With r²SCAN+rVV10, we obtain for amorphous HfO₂ with 6.7 × 10¹⁴ OH cm⁻² originally, after conversion of 6.7 × 10¹⁴ cm⁻² of them to F (1.20 nm² cell) (remark: a rebuilt layer, which a real surface needn't reach; one patch of a glass that a learned potential made) a mean QTAIM (Bader) atomic charge of added F bonded to 2 Hf of -0.76 e and an average F–Hf distance for added F with 2 bonded Hf neighbours of 2.133 Å.

Calculations on initially bare a-Al₂O₃ with 9.9 HCl adsorbed per nm² (1.11 nm² cell) with r²SCAN+rVV10 (remark: a rebuilt layer, which a real surface needn't reach; one patch of a glass that a learned potential made) yield a mean QTAIM (Bader) atomic charge of added Cl bonded to 1 Al of -0.82 e and an average Cl–Al distance for added Cl with 1 bonded Al neighbours of 2.132 Å.

Calculations on the clean Ni(111) surface after uptake of 9.6 Cl atoms/nm² (0.62 nm² cell) with r²SCAN+rVV10 yield a Bader charge averaged over added chlorine atoms that occupy fcc hollow sites and bind 3 Ni each of -0.47 e and an average bond distance r(Cl–Ni) at the fcc adsorption site (added Cl coordinated by 3 Ni) of 2.300 Å.

Calculations on the clean Cu(111) surface after uptake of 4.6 N atoms/nm² (0.66 nm² cell) with r²SCAN+rVV10 (remark: a rebuilt layer, which a real surface needn't reach) yield a mean QTAIM (Bader) atomic charge of added N bonded to 4 Cu of -1.12 e and an average N–Cu distance for added N with 4 bonded Cu neighbours of 1.859 Å.

Calculations on low-quartz SiO₂(0001), initially bare with surface Si-O-Si linkages, after 2.8 O per square nanometer are each substituted with 2 Cl (1.44 nm² cell) with r²SCAN+rVV10 (remark: a rebuilt layer, which a real surface needn't reach) yield a mean QTAIM (Bader) atomic charge of added Cl bonded to 1 Si of -0.77 e and an average Cl–Si distance for added Cl with 1 bonded Si neighbours of 2.015 Å.

Calculations on initially bare α-MoO3(010), after adsorbing 5.4 HF per nm² (1.29 nm² cell) with r²SCAN+rVV10 (remark: a rebuilt layer, which a real surface needn't reach; the slab may be too thin) yield a mean QTAIM (Bader) atomic charge of added H bonded to 1 O of 0.66 e and an average H–O distance for added H with 1 bonded O neighbours of 1.000 Å.

With r²SCAN+rVV10, we obtain for the TiN(100) surface carrying 11.2 adsorbed chlorine atoms per nm², with no adsorbates beforehand (0.71 nm² cell) (remark: a rebuilt layer, which a real surface needn't reach) a mean QTAIM (Bader) atomic charge of added Cl bonded to 2 Ti of -0.57 e and an average Cl–Ti distance for added Cl with 2 bonded Ti neighbours of 2.368 Å.

With r²SCAN+rVV10, we obtain for Br/Si(100), coverage 5.1 Br nm⁻², adsorbed on the clean p(2×2) buckled-dimer reconstruction (1.18 nm² cell) a mean QTAIM (Bader) atomic charge of added Br bonded to 1 Si of -0.68 e and an average Br–Si distance for added Br with 1 bonded Si neighbours of 2.227 Å.

Calculations on the AlN(101̄0) surface carrying 8.6 adsorbed hydrogen atoms per nm², with no adsorbates beforehand (0.93 nm² cell) with r²SCAN+rVV10 yield a mean QTAIM (Bader) atomic charge of added H bonded to 1 Al of -0.77 e and an average H–Al distance for added H with 1 bonded Al neighbours of 1.597 Å.

Calculations on initially bare Ag(100), after adsorbing 12.0 Cl per nm² (1.33 nm² cell) with r²SCAN+rVV10 (remark: a rebuilt layer, which a real surface needn't reach) yield a mean QTAIM (Bader) atomic charge of added Cl bonded to 4 Ag of -0.55 e and an average Cl–Ag distance for added Cl with 4 bonded Ag neighbours of 2.667 Å.

Calculations on the initially bare anatase TiO₂(101) surface at an adsorbed HBr coverage of 3.4 nm⁻² (1.16 nm² cell) with r²SCAN+rVV10 yield a mean QTAIM (Bader) atomic charge of added H bonded to 1 O of 0.63 e and an average H–O distance for added H with 1 bonded O neighbours of 0.968 Å.

Calculations on initially bare Ge(100), with buckled dimers (p(2×2)), after adsorbing 4.7 HBr per nm² (1.28 nm² cell) with r²SCAN+rVV10 (remark: a rebuilt layer, which a real surface needn't reach) yield a mean QTAIM (Bader) atomic charge of added H bonded to 1 Ge of -0.28 e and an average H–Ge distance for added H with 1 bonded Ge neighbours of 1.530 Å.

With r²SCAN+rVV10, we obtain for originally bare GaN(101̄0) in which 3.0 N per nm² were replaced by 3 Cl apiece (0.99 nm² cell) (remark: a rebuilt layer, which a real surface needn't reach) a mean QTAIM (Bader) atomic charge of added Cl bonded to 2 Ga of -0.59 e and an average Cl–Ga distance for added Cl with 2 bonded Ga neighbours of 2.312 Å.

With r²SCAN+rVV10, we obtain for the clean Al(100) surface after uptake of 0.8 F atoms/nm² (1.27 nm² cell) a mean QTAIM (Bader) atomic charge of added F bonded to 2 Al of -1.01 e and an average F–Al distance for added F with 2 bonded Al neighbours of 1.861 Å.

Calculations on the (0001) surface of ruthenium with a quarter monolayer of oxygen in a (2×2) array of hcp hollows, following uptake of 4.0 chlorine atoms per square nanometer (1.01 nm² cell) with r²SCAN+rVV10 (remark: a rebuilt layer, which a real surface needn't reach) yield a mean QTAIM (Bader) atomic charge of added Cl bonded to 3 Ru of -0.44 e and an average Cl–Ru distance for added Cl with 3 bonded Ru neighbours of 2.493 Å.

With r²SCAN+rVV10, we obtain for Si₀.₅Ge₀.₅(100)-(2×1) with one H per dimer atom, after Br substitution of 4.9 H per nm² (1.23 nm² cell) (remark: one random arrangement of the alloy) a mean QTAIM (Bader) atomic charge of added Br bonded to 1 Si of -0.68 e and an average Br–Si distance for added Br with 1 bonded Si neighbours of 2.226 Å.